DFT results

Compound & System & Method & Remark & Zn 2p chemical shift in binding energy, referenced to the average of all Zn sites in the defect-free film [eV] \\
\hline
low-density a-InGaZnO4 (ρ = 5.53 g/cm³) & Zn atom (with a share of the trapped electrons; neighbours O at 1.97, 2.17 and 2.19 Å; nearest metal Zn at 2.43 Å; 3.58 Å from the defect) at interstitial H (charge -1; as a hydroxyl; nearest metals Zn at 2.6 Å, In at 2.8 Å, Ga at 2.9 Å, Ga at 2.9 Å and In at 3.1 Å) & r2SCAN ΔSCF & not checked against measurements; a learned potential made the glass; it may ionize in a larger cell; metals trap two of the electrons, and in HSE06 such forms are almost never as stable as charge +1; without the cell's charged background, about 0.2 eV higher per unit of positive charge & -0.59 \\